Calculated properties

DFT (PBEsol) predicts that Fe2GaN [P21] has a density of states within about 0.2 eV of the Fermi level of 0.632 states/eV per atom, a spin polarisation near the Fermi level of -55.20 % and a largest spin moment on one atom of 1.608 μB.

DFT (PBE) gives Ge2ZrTiO6 [I4mm, No. 107] an electron effective mass of 0.45 electron masses.

DFT (PBE) gives the (110) surface of B2 CoFe [Pm-3m] (6.0 Å film) a surface energy of 2.33 J/m².

Experiment gives MgGeO3 (phase not stated) a formation enthalpy of -1208.3 kJ/mol (298 K). AM05 predicts that magnesium metagermanate [C2/m, No. 12] (remark: doubtful: it includes the strain energy of another functional's geometry) has a formation energy of -2.14 eV per atom.

DFT-LDA gives a neutral tin vacancy (V_{Sn}) (next to 3 C) in Sn3Si5C4Ge4 [P3m1, No. 156] (48-atom cell, from the pure elements) (remark: doubtful: it includes the strain energy of another functional's geometry) a formation energy of 2.14 eV.

HSE06@PBE gives CdGeCl6 [R3, No. 146] a computed smallest direct gap of 3.809 eV.

DFT (PBE) predicts that PtPdGeSi [Pmc2_1, No. 26] has a volume of 16.0 Å³ per atom.

DFT (PBEsol) gives Cu2InAlO4 (010) [C2/m, No. 12] (4.6 Å film) a computed smallest direct gap of 0.461 eV.